Computed values

We ran DFT-r2SCAN on La2Pd4Sn3Bi (P-4m2) and found that its CIE 1976 lightness is 76, its a* is 1, its b* value is 15 and its C* is 15.

We ran DFT-r2SCAN on CaScAuSn (F-43m) and found that its CIE 1976 lightness is 75, its a* is -4, its b* value is -1 and its C* is 4.

We ran DFT-r2SCAN on Ca8PdAu2 (C2/m) and found that its CIE 1976 lightness is 83, its a* is -4, its b* value is 11 and its C* is 12.

We ran DFT-r2SCAN on ThGe (Fm-3m) and found that its CIE 1976 lightness is 70, its a* is 1, its b* value is -3 and its C* is 4.

We ran r²SCAN+rVV10 on TiTaTe4 (P-3m1) and found that its CIE 1976 lightness is 65, its a* is 1, its b* value is 2 and its C* is 2.

We ran DFT-r2SCAN on Mg14ZrBi (P-6m2) and found that its CIE 1976 lightness is 89, its a* is 0.00, its b* value is -2 and its C* is 2.

When ScTi2Ni2 (P4/mbm) is calculated with DFT-r2SCAN, the CIE 1976 lightness is 77, the a* is 0.00, the b* value is 3 and the C* is 3.

We ran DFT-r2SCAN on ScHf3Zn4 (Pmmm) and found that its CIE 1976 lightness is 79, its a* is -1, its b* value is 2 and its C* is 2.